DFT results

GGA-PBEsol predicts that FrLuS$_{2}$ [P6$_{3}$/mmc, #194] has a V/N of 27.4 Å^3/atom.

r²SCAN predicts that LiSc$_{2}$NbO$_{6}$ [R3, #146] has a V/N of 11.5 Å^3/atom.

r2SCAN+D3(BJ) predicts that Pt$_{5}$Pd$_{3}$ [R$\bar{3}$m, #166] has a V/N of 14.9 Å^3/atom.

GGA-PBEsol gives Al$_{4}$AsSb$_{3}$ [P3m1, #156] (+1.5% uniaxial strain parallel to [0001]) a V/N of 27.9 Å^3/atom.